LAK on r2SCAN geometries predicts that an In atom (bonded to 6 O; 2.91 Å from the defect) at interstitial H (charge -1; as a hydroxyl; nearest metals Ga at 2.4 Å, In at 2.7 Å, Ga at 2.7 Å, In at 2.9 Å and Ga at 3.2 Å) in amorphous InGaZnO4 (cooled at 3 K/ps) (remark: such values missed their lab check, which had only other elements; a learned potential made the glass; it may ionize in a larger cell; metals trap two of the electrons, and in HSE06 such forms are almost never as stable as charge +1) has a QCC C_Q for In-115 of 161 MHz.